Simulation summary

Formula, Space group, System, experimental value, Method, Remark, Net moment [μB per atom]
Co₂FePt, No. 12, "(010) slab, thickness t = 5.2 Å", -, DFT-LDA, -, 1.66
CrSb₂Ti, -, "(101̄0) surface slab, ≈14 Å thick, Sb → P substitution at the outermost Sb sites", -, GGA-PBEsol, -, 0.58
LaMnSi₂, No. 63, "(001) slab, thickness t = 6.0 Å", -, GGA-PBE, -, 0.64
D019 Fe₃Ge, No. 194, -, "saturation moment per atom = 1.65 μB (Ni3Sn type (D019), extrapolated to 0 K)", GGA-PBE, -, 1.55
rutile-type CrO₂, -, "(100) slab, thickness t = 8.9 Å", -, vdW-DF-cx, -, 0.67
fcc Ni, -, "(001) slab, thickness t = 21.1 Å", -, DFT-LDA, -, 0.62
MoO₅P, No. 85, -, -, r²SCAN, -, 0.14
CoFeNi, No. 44, "(010) slab, thickness t = 8.8 Å", -, GGA-PBEsol, -, 1.68
NbO₄Ti, No. 123, -, -, r²SCAN, -, 0.17
CoGe, No. 221, "(110) slab, thickness t = 6.1 Å", -, GGA-PBEsol, -, 0.04
FFeO₄Te, No. 15, -, -, r²SCAN, not the ground state, 0.71
AlMn₂Ta, No. 225, "(110) slab, thickness t = 6.3 Å", -, GGA-PBEsol, -, 0.84
MnTe, No. 225, -, -, GGA-PBEsol, not the ground state, 2.11
BiMn, -, "(101̄0) surface slab, ≈11 Å thick, Bi → As substitution at the outermost Bi sites", -, GGA-PBEsol, -, 1.80
L12 MnPt₃, No. 221, -, "saturation moment per atom = 1.03 μB (Cu3Au type, 77 K)", r²SCAN, -, 1.16
CoFe₃NiPd, No. 38, -, -, r²SCAN, -, 1.87